Simulation summary

[HSE12] monoclinic Ga2Se3 in Cc, No. 9, constrained to the Ga2S3 lattice: computed minimum direct band gap = 2.434 eV; vs observed: unstrained Ga2Se3 (β, Cc): band gap = 1.98 eV (300 K, electrical)
[MS1] rhombohedral CdIn2SnO6 in R3, No. 146, uniaxial [1-100] strain of -1.5%: computed minimum direct band gap = 1.437 eV
[HSE06+D3(BJ)] monoclinic TiClBr3 in Cc, No. 9: computed minimum direct band gap = 2.840 eV
[DFT-HSE06] orthorhombic In4AlPAs4 in Imm2, No. 44, pressure: 1.5 GPa: computed minimum direct band gap = 1.082 eV
[mBEEF] tetragonal ZnO in I4/m, No. 87: computed minimum direct band gap = 1.711 eV; vs observed: ZnO (wurtzite, P63mc): band gap = 3.2 eV
[GW (G₀W₀@r2SCAN)] BiCuO2 in P63/mmc: computed minimum direct band gap = 1.910 eV
[GLLB-SC] monoclinic Mg2HfZrN4 in P2/m, No. 10: computed minimum direct band gap = 2.637 eV
[rev-vdW-DF2] monoclinic As2Se3 in C2/m, No. 12, uniaxial [010] strain of -1%: computed minimum direct band gap = 0.645 eV; vs observed: unstrained As2Se3 (phase not stated): smallest direct gap = 2.0 eV (single crystal, 300 K, optical absorption)
[GW (G₀W₀@PBEsol)] β-AgAlO2, uniaxial [001] strain of +4.5%: computed minimum direct band gap = 2.356 eV
[DFT-HSE06] monoclinic CsHBrI in Pm, No. 6: computed minimum direct band gap = 4.870 eV
[DFT-HSE06] ullmannite-type IrBiTe: computed minimum direct band gap = 1.274 eV
[evGW0@r2SCAN] orthorhombic CsLi2F3 in Immm, No. 71: computed minimum direct band gap = 11.67 eV
[DFT-HSE06] orthorhombic Sr4SeTe3 in Cmmm, No. 65: computed minimum direct band gap = 2.497 eV
[DFT-PBEsol] monoclinic NaHClBr in Cm, No. 8, -0.75% equibiaxial strain in (100): computed minimum direct band gap = 4.681 eV
[DFT-HSE06] hexagonal BaBi in P-6m2, No. 187 (remark: doubtful: the gap is so narrow that the bands may be crossed or inverted): computed minimum direct band gap = 0.819 eV
[DFT (LDA)] Ge2SSe3 in C2: computed minimum direct band gap = 1.719 eV